Computed values

Formula; Symmetry; Functional; Elastic Debye temperature [K]
tetragonal In₂AlPSb₂; I4̄m2; DFT-PBEsol; 248.3
Ba2SrGe6; Immm; DFT-PBEsol; 177.3
tetragonal SnPb₇S₂Se₄Te₂; I4/mmm; PET-MAD-S 1.6 (machine-learned potential); 174.7
orthorhombic Ti₂N₂S; Cmc2₁; DFT-PBEsol; 335.7
monoclinic SrYAu₂Zn₂; C2/m; DFT-PBEsol; 182.2
monoclinic Al₃BAs₄; Cm; DFT-PBEsol; 417.7
monoclinic Sc₂Mn₂Ga₂C; C2/m; DFT-PBEsol; 473.3
Rh3Zn2Al; Cmmm; DFT-PBEsol; 444.1